Calculated properties

Crystal; Space group; System; Method; Result
diamond cubic Si; Fd3̄m; neutral point defect V_Si, supercell size: 32 atoms; HSE; calculated occupied-unoccupied gap 0.000 eV
ordered Ta₀.₄Nb₀.₆N; C2; point defect As_N (site 1 of 3), with 6.67% arsenic; r²SCAN; calculated occupied-unoccupied gap 0.000 eV
SiC; Cmc2₁; point defect In_Si (site 2 of 2), biaxial ε_∥ = +2% on (112̄0), 25% In; GGA-PBE; calculated occupied-unoccupied gap 0.000 eV
ordered Ge₀.₂₅Si₀.₇₅; P6̄m2; point defect B_Si (site 1 of 3), 1 of 24 replaced; LDA; "calculated occupied-unoccupied gap 0.000 eV; calculated largest spacing between adjacent energy levels near the Fermi level 0.252 eV"
Sn₂SiGe₃; P3m1; neutral point defect V_Sn (site 1 of 4), supercell size: 36 atoms; revTPSS; calculated occupied-unoccupied gap 0.000 eV
WMoS4; P-3m1; Bi substituting for Mo, 1 in 8; PBE+D3(BJ); calculated occupied-unoccupied gap 0.000 eV
ZrGeTe4; Cmc21; neutral Ge-on-Zr antisite, 36-atom cell; GGA-PBE; calculated occupied-unoccupied gap 0.000 eV
TlBiSe2; R-3m; neutral Bi-on-Tl antisite, under +1.2% of biaxial strain in the (0001) plane (on the ordered crystal's own axes), 28-atom cell; GGA-PBE; calculated occupied-unoccupied gap 0.000 eV